MnTiO2Br2 [Pmm2], -1% biaxial strain in the (001) plane / rev-vdW-DF2 / distance from oxygen to the furthest atom in its first coordination sphere: 2.095 Å / lattice strain perpendicular to the (001) planes: 0.841 %
Hf3SiO8 [C2/m], (010) biaxial strain, ε = +2% / DFT-PBE / distance from oxygen to the furthest atom in its first coordination sphere: 2.104 Å / lattice strain perpendicular to the (010) planes: -1.098 %
CdZn5O6 [Cm], (010) biaxial strain, ε = -3% / DFT-PBE / distance from oxygen to the furthest atom in its first coordination sphere: 2.187 Å / lattice strain perpendicular to the (010) planes: 3.552 %
Li2GaAlO4 [Pc], (001) biaxial strain, ε = +2% / DFT-PBEsol / distance from oxygen to the furthest atom in its first coordination sphere: 2.062 Å / lattice strain perpendicular to the (001) planes: -1.337 %